Compound	Space group	System	Functional	Remark	Result
RhBe	Pm-3m	-	PBEsol + Boltzmann transport with electron-phonon scattering	the same calculation in r2SCAN missed its lab check	resistivity due to electron-phonon scattering at 295 K 5.95 micro-ohm cm; EMFP at 295 K (ρλ product / phonon-limited resistivity) 8.78 nm
free-standing ZrO$_2$(111) (cubic P-43m parent phase, thickness of 5 cation layers)	-	with 2 H2O taken up on each face per 45 Å² cell	one-shot HSE06 on r2SCAN+rVV10 orbitals and geometries	not checked against measurements; the film left that phase as it relaxed, and what it became depends on the search; sensitive to the arrangement of H; the k-mesh can miss a band edge	ionisation energy on the higher-vacuum-level side 7.57 eV; ionization energy of the surface with the lower vacuum level 7.33 eV; electron affinity (EA) at the higher-vacuum-level face 1.74 eV; electron affinity E$_{ea}$ of the termination with the lower vacuum energy 1.50 eV; calculated E$_g$ (counting any surface states) 5.8 eV
ligand-transfer intermediate in the gas-phase reaction MoO2Br2 + AlCl3 → MoO2BrCl + AlBrCl2	-	S = 0, new bonds formed and old bonds not yet broken	ωB97M-V//ωB97X-D3(BJ)	not checked against measurements	enthalpy change from the free reactants at 298 K -45.8 kJ/mol
amorphous SiO$_2$ with 4.1 OH/nm²	-	reaction [C4H10O3P]* + Mo(PhEt)2 → [C4H10O3P]Mo(PhEt)* + PhEt (Mo(PhEt)2 = bis(ethylbenzene)molybdenum) at a full inhibitor layer of butylphosphonic acid (bound by BuPO3H2 + OH* → PC4H10O3* + H2O; 3.4 per nm²), 1.45 nm² cell, gas at 10 Pa	transition-state theory on r2SCAN+rVV10	not checked against measurements; from a constrained structure, not a true saddle; one patch of a glass that a learned potential made; the constraint may raise the top; the products lie above the transition state; the slab has a lower form; with estimated vibrations	log10 of the prefactor of the reaction from the adsorbed state in s⁻¹ at 250 °C 12.7
gaseous BMeF2	-	name: difluoro(methyl)borane	PBE0-D3(BJ)//ωB97X-D3(BJ)	-	IP_vert 12.89 eV
rock-salt MgO with 2 Be for Mg in 16 formula units	-	one quasi-random cell, (001) film at +1% biaxial strain, space group P1, pseudocubic axes a ≤ b, single domain at 0 K and fixed strain	r2SCAN+rVV10 with PBEsol's Born charges and ε∞	not checked against measurements; r2SCAN+rVV10 missed a lab check of how strain shifts anatase's soft mode; r2SCAN+rVV10 misses the rise in permittivity seen in real (Be,Mg)O films	P$_{ind}$ normal to the film (E = 1 MV/cm, softer sense) 0.69 μC cm⁻²; dielectric energy storage density under 1 MV/cm perpendicular to the film for the softer field sign 0.35 J/cm³
gas-phase reaction NCCHO → HCN + CO	-	-	transition-state theory on ωB97M(2)//PBE0-D3(BJ) with Lindemann falloff	the same calculation in ωB97M-V missed its lab check on main-group rates	log10 k (s⁻¹) at 300 °C in 100 Pa N$_2$ -11.6
amorphous In-Zn-O with In:Zn = 1:5	-	O atom (neighbours Zn at 1.94 Å (which has 4 O), In at 2.10 Å (5 O), In at 2.16 Å (5 O), Zn at 2.21 Å (4 O); 2.56 Å from the defect) at interstitial H (charge -1; as H on metal; nearest metals Zn at 1.6 Å, In at 2.1 Å, Zn at 2.6 Å, Zn at 3.2 Å and Zn at 3.2 Å)	r2SCAN ΔSCF	not checked against measurements; a learned potential made the glass; usually not the lowest form at this charge; without the cell's charged background, about 0.2 eV higher per unit of positive charge	core-electron binding energy shift ΔCEBE of O 1s from the O mean in the defect-free film 0.10 eV
amorphous Ga-Zn-O with Ga:Zn = 1:2	-	O atom (bonded to 1 Ga and 3 Zn; 3.47 Å from the defect) at interstitial H (charge -1; as a hydroxyl; nearest metals Ga at 2.4 Å, Zn at 2.5 Å, Zn at 2.5 Å, Zn at 2.6 Å and Zn at 3.0 Å)	HSE06 on r2SCAN geometries	such values missed their lab check; a learned potential made the glass; it may ionize in a larger cell; metals trap two of the electrons, and in HSE06 such forms are almost never as stable as charge +1	¹⁷O NMR quadrupolar coupling parameter C_Q -2.71 MHz
Ru	No. 194	nitrogen displaced off-center from the ruthenium lattice site	r2SCAN	not checked against measurements	relative formation energy of N (most stable site = 0) 1.81 eV
gas-phase reaction Al(NHtBu)3 → Al(NHtBu)2 + NHtBu	-	-	ωB97M-V//PBE0-D3(BJ)	not checked against measurements	bond dissociation enthalpy at 298 K 424.5 kJ/mol; Gibbs free energy of reaction at 298 K and 1 bar 360 kJ/mol; Gibbs free energy of reaction at 500 K and 1 bar 314 kJ/mol; Gibbs free energy of reaction at 700 K and 1 bar 268 kJ/mol
host In-O bond close to the interface of an amorphous HfO$_2$ film on amorphous In$_2$O$_3$	-	1.1 Å into the amorphous In2O3 from interface 2, total charge 0, reaction: In-O + H2 → In-H + H-O	r2SCAN+rVV10 + transition-state theory with a kT/h prefactor	one path at one site in one model; an end point may not be fully relaxed; not checked against measurements	base-10 logarithm of the zero-point-corrected forward rate in s⁻¹ at 125 °C 10.3; base-10 logarithm of the zero-point-corrected forward rate in s⁻¹ at 400 °C 11.6; log10 of the ZPE-corrected reverse rate constant in s⁻¹ at 125 °C 6.3; log10 of the ZPE-corrected reverse rate constant in s⁻¹ at 400 °C 9.2
elementary step Al(N(CH$_3$)$_2$)2* + TiBr$_4$* → Al(N(CH$_3$)$_2$)2Br* + TiBr$_3$* on γ-TiAl(110) with Al termination	-	-	rev-vdW-DF2	the program warned about an electronic state; close to its periodic image, so may depend on the cell's size	breaking Ti-Br bond distance at the TS 3.77 Å; Al-Br separation at the saddle point for the nascent bond 3.16 Å; magnitude of the imaginary frequency at the transition state in the rigid-slab approximation 51 cm⁻¹; Q$_{ads}$^TS (Bader, net) -2.37 e; ZPE correction to E$_a$,fwd 0.01 eV
cyclo[C(CH$_2$CH$_3$)(SiCl$_2$)CHCHCHCH]* ⟶ cyclo[C(CH$_2$CH$_3$)(SiCl)CHCHCHCH]* + Cl* on CoSi$_2$(111) with Si termination	-	-	rev-vdW-DF2	not checked against measurements	reaction energy at infinite separation of the adsorbed species 0.04 eV
the gas-phase reaction Ba(Me-amd)2 → Ba(Me-amd) + Me-amd	-	Me-amd: N,N'-dimethylacetamidinato	a collision-limit estimate on ωB97M(2)//PBE0-D3(BJ)	not checked against measurements	log10 of an upper bound on the high-pressure rate constant in s⁻¹ at 200 °C -21.8; log10 of an upper bound on the high-pressure rate constant in s⁻¹ at 300 °C -14.6; log10 of an upper bound on the high-pressure rate constant in s⁻¹ at 400 °C -9.5
Ti$_2$CN	No. 141	point defect $\mathrm{Ru_{Ti}}$, an ordered alloy	RPBE on r2SCAN geometries	not checked against measurements	solution energy of Ru relative to bulk Ru and bulk Ti 3.92 eV